compound, system, functional, remark, result
adlayer of NiCp on Si-terminated NiSi2(111), 1.54 nm² surface supercell, rev-vdW-DF2, -, work function (0.7 per nm²) 4.41 eV; mean Bader charge per adsorbate (0.7 per nm²) -0.64 e; work function (1.3 per nm²) 4.22 eV; mean Bader charge per adsorbate (1.3 per nm²) -0.67 e; work function (2.0 per nm²) 4.05 eV; mean Bader charge per adsorbate (2.0 per nm²) -0.68 e
unsupported (112) nanosheet comprising 8 cationic layers of t-HfO₂ (P42/nmc), "+1.5% biaxially strained bare slab, indexed to a 3.6 × 3.6 × 5.2 Å cell", r²SCAN+rVV10, not checked against measurements, energy of the equally strained crystal that it was cut from relative to the bulk monoclinic (P21/c) phase without strain 141.5 meV per cation